{"formula": "Sc5IrIn4", "sg": "P4/mmm", "xc": "DFT (PBEsol)", "elastic stiffness c33 [GPa]": 113.7, "elastic stiffness c44 [GPa]": 65.09, "maximum site-projected spin moment [μB]": 0.352, "Poisson's ratio (Hill)": 0.281, "longitudinal sound speed in the polycrystalline material [km/s]": 4.454, "transverse elastic wave velocity in the polycrystal [km/s]": 2.456}
{"formula": "Cs2NbCl4I2", "sg": "I4/mmm", "xc": "DFT (PBEsol)", "elastic stiffness c33 [GPa]": 13.71, "elastic stiffness c44 [GPa]": 7.36, "Poisson's ratio (Hill)": 0.264, "longitudinal sound speed in the polycrystalline material [km/s]": 2.174, "transverse elastic wave velocity in the polycrystal [km/s]": 1.231, "θD from the mean sound velocity [K]": 126.1}